According to HSE06-D3(BJ)//r2SCAN+rVV10, the etch step (*O)(*Si)(*SiCl)SiCl + HCl(g) → (*O)(*SiCl)SiCl2 + *SiH (HCl breaking the Si-Si back bond; O inserted in one of its back bonds) on Cl-terminated Si(100)-(2×1) (one Cl per dimer atom) (1.18 nm² cell) (remark: its k-points omit Γ, so the gap may be too wide) has a calculated electronic gap of the starting thin slab model, counting surface states of 2.16 eV, a highest occupied orbital energy of the initial slab on the absolute vacuum scale of -6.61 eV, a position of the slab's lowest empty level prior to reaction, with the vacuum level set to zero of -4.45 eV, a calculated electronic band gap of the thin slab in the transition structure, with surface states included of 1.91 eV and a calculated E<sub>gap</sub> (thin slab, incl. surface states, products adsorbed) of 2.17 eV.
At the HSE06-D3(BJ)//r2SCAN+rVV10 level, the etch step (*O)2SiF2 + CH3F(g) → (*O)SiF3 + *OCH3 (CH3F breaking the Si-O back bond) on SiO<sub>2</sub> (amorphous, F coverage 4.1 nm⁻²) (at the Si that starts bonded to F at 1.56, F at 1.58, O at 1.60 and O at 1.61 Å, whose 1.61 Å bond breaks, 1.45 nm² cell) (remark: one edge is a state of the slab's back; one patch of a glass that a learned potential made; one site of one small amorphous model; the surface is metastable, as it has a lower form) shows a calculated electronic gap of the starting thin slab model, counting surface states of 7.63 eV, a highest occupied orbital energy of the initial slab on the absolute vacuum scale of -9.82 eV, a position of the slab's lowest empty level prior to reaction, with the vacuum level set to zero of -2.19 eV, a calculated electronic band gap of the thin slab in the transition structure, with surface states included of 4.92 eV and a calculated E<sub>gap</sub> (thin slab, incl. surface states, products adsorbed) of 6.98 eV.
At the HSE06-D3(BJ)//r2SCAN+rVV10 level, the etch step (*C)3SiH + HF(g) → (*C)2SiHF + *CH (HF breaking the Si-C back bond) on H/4H-SiC(0001) at a coverage of one H on every surface Si site (0.98 nm² cell) (remark: on the hexagonally stacked one of this polytype's two terraces) shows a calculated electronic gap of the starting thin slab model, counting surface states of 3.44 eV, a highest occupied orbital energy of the initial slab on the absolute vacuum scale of -6.51 eV, a position of the slab's lowest empty level prior to reaction, with the vacuum level set to zero of -3.07 eV, a calculated electronic band gap of the thin slab in the transition structure, with surface states included of 3.39 eV and a calculated E<sub>gap</sub> (thin slab, incl. surface states, products adsorbed) of 3.39 eV.
At the HSE06-D3(BJ)//r2SCAN+rVV10 level, the etch step (*Ge)3GeH + H2O(g) + H2O(g) → (*Ge)3Ge(OH) + H2(g) + H2O(g) (H2O replacing H, with a second H2O as the proton's relay) on H-terminated Ge(111) (one H per surface Ge atom) (1.25 nm² cell) (remark: its k-points omit Γ, so the gap may be too wide) shows a calculated electronic gap of the starting thin slab model, counting surface states of 1.82 eV, a highest occupied orbital energy of the initial slab on the absolute vacuum scale of -4.88 eV, a position of the slab's lowest empty level prior to reaction, with the vacuum level set to zero of -3.06 eV, a calculated electronic band gap of the thin slab in the transition structure, with surface states included of 1.78 eV, a calculated thin-slab band gap including surface states after the reaction step and removal of any gaseous product of 1.82 eV and a vacuum-aligned highest occupied level of the product slab, free of gaseous products of -4.94 eV.
At the r2SCAN+rVV10 level, the etch step (*NH)2(*O)Si(OH) + HF(g) + HF(g) → (*NH)2(*O)SiF + HF(g) + H2O(g) (HF replacing OH, with a second HF as the proton's relay) on amorphous Si<sub>2</sub>N<sub>2</sub>O terminated with 1.7 NH<sub>2</sub>, 3.4 OH and 3.4 NH groups per nm² (at the Si that starts bonded to O at 1.62, O at 1.66, N at 1.70 and N at 1.73 Å, whose 1.62 Å bond breaks, 1.18 nm² cell) (remark: its edge-sharing tetrahedra may be unusually reactive; one patch of a glass that a learned potential made; one site of one small amorphous model; the surface is metastable, as it has a lower form) shows a calculated thin-slab band gap including surface states after the reaction step and removal of any gaseous product of 4.44 eV.
At the HSE06-D3(BJ)//r2SCAN+rVV10 level, the etch step CHF3(g) → CF2 (near the surface, with no covalent bond to it) + F (on 1 Ga) + H (on 1 N) (CHF3 breaking its C-F bond) on pristine GaN(10-10) (0.99 nm² cell) shows a calculated electronic gap of the starting thin slab model, counting surface states of 2.82 eV, a highest occupied orbital energy of the initial slab on the absolute vacuum scale of -6.32 eV, a position of the slab's lowest empty level prior to reaction, with the vacuum level set to zero of -3.50 eV, a calculated electronic band gap of the thin slab in the transition structure, with surface states included of 2.74 eV and a calculated E<sub>gap</sub> (thin slab, incl. surface states, products adsorbed) of 2.64 eV.
At the HSE06-D3(BJ)//r2SCAN+rVV10 level, the etch step CH3Cl(g) → CH3 (on 1 N) + Cl (on 1 Si), with the surface's N-Si parted (CH3Cl breaking its C-Cl bond) on bare β-Si<sub>3</sub>N<sub>4</sub>(10-10) slab (1.32 nm² cell) shows a calculated electronic gap of the starting thin slab model, counting surface states of 2.73 eV, a highest occupied orbital energy of the initial slab on the absolute vacuum scale of -5.69 eV, a position of the slab's lowest empty level prior to reaction, with the vacuum level set to zero of -2.96 eV, a calculated electronic band gap of the thin slab in the transition structure, with surface states included of 1.65 eV and a calculated E<sub>gap</sub> (thin slab, incl. surface states, products adsorbed) of 2.90 eV.
At the HSE06-D3(BJ)//r2SCAN+rVV10 level, the etch step (*Ge)(*GeH)(*Si)SiH + H2O2(g) → (*Ge)(*GeH)SiH(OH) + *Si(OH) (H2O2 breaking the Si-Si back bond) on Si0.5Ge0.5(100)-(2×1), with one H on each dimer atom (at the Si that starts bonded to H at 1.49, Si at 2.36, Ge at 2.40 and Ge at 2.45 Å, whose 2.36 Å bond breaks, 1.22 nm² cell) (remark: its k-points omit Γ, so the gap may be too wide; one random arrangement of the alloy) shows a calculated electronic gap of the starting thin slab model, counting surface states of 2.07 eV, a highest occupied orbital energy of the initial slab on the absolute vacuum scale of -5.27 eV, a position of the slab's lowest empty level prior to reaction, with the vacuum level set to zero of -3.20 eV, a calculated thin-slab band gap including surface states after the reaction step and removal of any gaseous product of 2.18 eV, a vacuum-aligned highest occupied level of the product slab, free of gaseous products of -5.04 eV and a vacuum-referenced energy of the slab's lowest unoccupied state after reaction and desorption of any volatile product of -2.86 eV.
At the HSE06-D3(BJ)//r2SCAN+rVV10 level, a neutral In atom on Al's site in clean (0001) face of AlN in the (2×2) aluminum-adatom phase (1.00 nm² cell) (remark: its k-points omit Γ, so the gap may be too wide) shows a calculated gap of the thin slab with its surface states (with In in an adatom's place) of 1.62 eV, a highest occupied level of the slab (with In in an adatom's place, relative to vacuum) of -4.52 eV, a lowest unoccupied level of the slab (with In in an adatom's place, relative to vacuum) of -2.90 eV, a calculated gap of the thin slab with its surface states (with In in the top atomic layer (a site that bears an adatom)) of 1.68 eV, a highest occupied level of the slab (with In in the top atomic layer (a site that bears an adatom), relative to vacuum) of -4.54 eV and a lowest unoccupied level of the slab (with In in the top atomic layer (a site that bears an adatom), relative to vacuum) of -2.86 eV.
According to HSE06-D3(BJ)//r2SCAN+rVV10, the etch step *Zn + *OH + HBr(g) → *Zn-Br + H2O(g) (HBr turning OH into H2O) on hydroxylated wurtzite ZnO(0001), with 5.6 bridging OH per nm² (1.08 nm² cell) (remark: the polar slab has an unscreened field) has a calculated electronic gap of the starting thin slab model, counting surface states of 2.83 eV, a highest occupied orbital energy of the initial slab on the absolute vacuum scale of -5.01 eV, a position of the slab's lowest empty level prior to reaction, with the vacuum level set to zero of -2.18 eV, a calculated thin-slab band gap including surface states after the reaction step and removal of any gaseous product of 2.90 eV, a vacuum-aligned highest occupied level of the product slab, free of gaseous products of -6.04 eV and a vacuum-referenced energy of the slab's lowest unoccupied state after reaction and desorption of any volatile product of -3.14 eV.
At the r2SCAN+rVV10 level, a neutral Sn atom on Si's site in (000-1)-oriented 4H-SiC with its surface capped by H atoms (0.98 nm² cell) (remark: its k-points omit Γ, so the gap may be too wide) shows a calculated gap of the thin slab with its surface states (with Sn in the second atomic layer) of 3.12 eV and a calculated gap of the thin slab with its surface states (with Sn in the fourth atomic layer) of 3.11 eV.
At the HSE06-D3(BJ)//r2SCAN+rVV10 level, the reaction P2(g) → P2* (adsorption of a growth species) on clean InP(110) (1.47 nm² cell) (remark: its k-points omit Γ, so the gap may be too wide) shows a calculated gap of the thin slab with its surface states (before adsorption) of 2.37 eV, a highest occupied level of the slab (before adsorption, relative to vacuum) of -5.83 eV, a lowest unoccupied level of the slab (before adsorption, relative to vacuum) of -3.46 eV, a calculated gap of the thin slab with its surface states (with the molecule adsorbed) of 2.07 eV, a highest occupied level of the slab (with the molecule adsorbed, relative to vacuum) of -5.88 eV and a lowest unoccupied level of the slab (with the molecule adsorbed, relative to vacuum) of -3.81 eV.
At the HSE06-D3(BJ)//r2SCAN+rVV10 level, the reaction SiMe3(NMe2) → SiMe3* + NMe2* (dissociative adsorption) on clean a-Al<sub>2</sub>O<sub>3</sub> slab (1.11 nm² cell) (remark: one patch of a glass that a learned potential made) shows a calculated E<sub>gap</sub> (thin slab, incl. surface states, before reaction) of 5.36 eV, a top of the slab's occupied states referenced to vacuum before the step of -8.05 eV, a slab ε<sub>LUMO</sub> referenced to the vacuum level (before reaction) of -2.69 eV, a calculated thin-slab band gap with surface states for the activated complex of 4.07 eV and a calculated energy gap of the thin slab including surface states with the products bound to the surface of 3.54 eV.